First-principles data

According to r²SCAN, monoclinic Al6As6O23 (space group Pm) (no spin) has a mass density of 5.00 g/cm3 and a cohesive energy (E_coh) of 5.08 eV per atom.
At the r²SCAN level, monoclinic Al5O6(AsO4) (space group P2/m) shows a mass density of 3.43 g/cm3, a decomposition energy ΔEd (compound minus competing phases) of 50 meV atom⁻¹ and a cohesive energy (E_coh) of 5.91 eV per atom.
According to r2SCAN+rVV10, hexagonal RbKSe2 (space group P-62m) has a mass density of 3.25 g/cm3, a decomposition energy ΔEd (compound minus competing phases) of 5 meV atom⁻¹ and a cohesive energy (E_coh) of 2.89 eV per atom.
According to r²SCAN, Ba3Ca3IrGa2 (space group P-62m) has a mass density of 4.79 g/cm3, a cohesive energy (E_coh) of 3.00 eV per atom and a D(EF) of 0.737 per eV per atom.
According to r²SCAN, ScAg5 (space group P-62m) has a mass density of 9.06 g/cm3, a decomposition energy ΔEd (compound minus competing phases) of 56 meV atom⁻¹, a cohesive energy (E_coh) of 3.16 eV per atom and a D(EF) of 0.56 per eV per atom.
According to r²SCAN, orthorhombic Ni11Pt20Cu4Au4Zn3 (space group Cmmm) has a mass density of 16.50 g/cm3, a decomposition energy ΔEd (compound minus competing phases) of 15 meV atom⁻¹, a cohesive energy (E_coh) of 4.91 eV per atom and a D(EF) of 0.60 per eV per atom.
According to r²SCAN, tetragonal CoCu3Al4 (space group P4/mmm) has a mass density of 5.93 g/cm3, a decomposition energy ΔEd (compound minus competing phases) of 21 meV atom⁻¹, a cohesive energy (E_coh) of 4.15 eV per atom and a D(EF) of 0.16 per eV per atom.
According to r2SCAN+D4, tetragonal Ta16SiSe8 (space group P4mm) has a mass density of 11.05 g/cm3 and a D(EF) of 0.366 per eV per atom.
According to PBEsol, HfW2O8 (space group P213) has a mass density of 5.81 g/cm3 and a decomposition energy ΔEd (compound minus competing phases) of 57 meV atom⁻¹.
According to r²SCAN, KGdHfO4 (space group Cmcm) has a mass density of 7.07 g/cm3, a decomposition energy ΔEd (compound minus competing phases) of -17 meV atom⁻¹ and a cohesive energy (E_coh) of 6.58 eV per atom.
At the r2SCAN+rVV10 level, hexagonal Cs2PbC14Bi6 (space group P-6) shows a mass density of 5.97 g/cm3, a decomposition energy ΔEd (compound minus competing phases) of 56 meV atom⁻¹, a cohesive energy (E_coh) of 5.61 eV per atom and a D(EF) of 0.26 per eV per atom.
According to r²SCAN, orthorhombic MgPdSi (space group Pnma) has a mass density of 5.47 g/cm3, a decomposition energy ΔEd (compound minus competing phases) of 16 meV atom⁻¹, a cohesive energy (E_coh) of 4.04 eV per atom and a D(EF) of 0.34 per eV per atom.